First-principles data

Within r2SCAN+D3(BJ), InBrCl2 (space group No. 1) is found to have a lowest optical phonon frequency at Γ (imaginary shown as negative) of 61.94 cm-1.

Within r²SCAN, Li3AgCl4 (space group R3m) (+1% biaxial strain in the (0001) plane) is found to have a lowest optical phonon frequency at Γ (imaginary shown as negative) of 21.79 cm-1, a mean electronic dielectric constant ε∞ of 2.653, a directionally averaged long-wavelength refractive index of 1.629 and a birefringence (ne − no) of 0.000.

Within r2SCAN+D4, BaMg2As2O8 (space group No. 148) (at 3 GPa) is found to have a lowest optical phonon frequency at Γ (imaginary shown as negative) of 100.8 cm-1, a mean electronic dielectric constant ε∞ of 3.080, a directionally averaged long-wavelength refractive index of 1.755 and a birefringence (ne − no) of -0.019.

Within PET-OMat-S (machine-learned potential), La2Ni3Ge (space group No. 166) is found to have a lowest optical phonon frequency at Γ (imaginary shown as negative) of 69.26 cm-1.

CsRbLi4Br6 (space group C2/m) was studied in GGA-PBEsol, where its lowest optical phonon frequency at Γ (imaginary shown as negative) equals 29.07 cm-1, its mean electronic dielectric constant ε∞ equals 3.069 and its directionally averaged long-wavelength refractive index equals 1.752.

Within GGA-PBEsol, Mn2AlB2 MAB phase (space group Cmmm) (+1% biaxial strain in the (001) plane) is found to have a lowest optical phonon frequency at Γ (imaginary shown as negative) of 216.2 cm-1.

bismuth selenobromide (space group No. 11) ([010]–[100] shear strain: +1.12%) was studied in rVV10, where its lowest optical phonon frequency at Γ (imaginary shown as negative) equals 27.03 cm-1.

Within SevenNet-0 (machine-learned potential), CdZn3Se3Te (space group P3m1) (+1.5% uniaxial strain along [11-20]) is found to have a lowest optical phonon frequency at Γ (imaginary shown as negative) of 28.88 cm-1.

BeZnS2 (space group P-4m2) was studied in GGA-PBEsol, where its lowest optical phonon frequency at Γ (imaginary shown as negative) equals 144.2 cm-1, its mean electronic dielectric constant ε∞ equals 5.750, its directionally averaged long-wavelength refractive index equals 2.398 and its birefringence (ne − no) equals 0.026.

TiV6Ga (space group Amm2) was studied in GGA-PBEsol, where its lowest optical phonon frequency at Γ (imaginary shown as negative) equals 58.88 cm-1, its electron-phonon coupling strength λ equals 1.008 and its mean free path of electrons at 300 K equals 1.556 nm.

CaCuTeF (space group No. 129) ((001) plane strained biaxially by +1.5%) was studied in HSE06, where its lowest optical phonon frequency at Γ (imaginary shown as negative) equals 45.55 cm-1.

Within PET-OMat-S (machine-learned potential), FeGe2 (space group I4/mcm) is found to have a lowest optical phonon frequency at Γ (imaginary shown as negative) of 132.6 cm-1.